{"compound": "ScRhNiZn", "space_group": "F-43m", "system": "Pd substituting for Ni, 1 in 8", "method": "DFT-PBEsol", "density of states within about 0.4 eV of the Fermi level [states/eV per atom]": 0.464}
{"compound": "CdI2-type hafnium(IV) telluride", "method": "rev-vdW-DF2", "density of states within about 0.4 eV of the Fermi level [states/eV per atom]": 0.283}
{"compound": "CuAu3Ag2Zn8", "space_group": "Pm", "method": "DFT-PBEsol", "density of states within about 0.4 eV of the Fermi level [states/eV per atom]": 0.247}
{"compound": "Mg2PdGa8", "space_group": "P4/mmm", "system": "neutral Mg vacancy defect, simulation box of 33 atoms", "method": "DFT-r2SCAN", "density of states within about 0.4 eV of the Fermi level [states/eV per atom]": 0.330}
{"compound": "Cu3AsS4", "space_group": "P-43m", "system": "Fe-on-As substitution, 1 of 4 replaced", "method": "OFR2", "density of states within about 0.4 eV of the Fermi level [states/eV per atom]": 0.475, "spin polarisation near the Fermi level [%]": 8.37, "net spin moment of the cell [μB]": 3.303, "largest spin moment on one atom [μB]": 3.173}
{"compound": "ordered TaW0.5Mo0.5S4", "space_group": "P3m1", "system": "Se-on-S substitution (site 6 of 8), 1 of 32 replaced", "method": "r2SCAN+D3(BJ)", "density of states within about 0.4 eV of the Fermi level [states/eV per atom]": 0.317}
{"compound": "β-tantalum heminitride", "system": "Cl-on-N substitution (site 2 of 2), 1 of 9 replaced", "method": "SG4", "density of states within about 0.4 eV of the Fermi level [states/eV per atom]": 0.461}
{"compound": "BaAu6Si8", "space_group": "R-3", "system": "Ge-on-Si substitution (6-fold site), 1 of 16 replaced", "method": "r2SCAN+SOC", "density of states within about 0.4 eV of the Fermi level [states/eV per atom]": 0.338}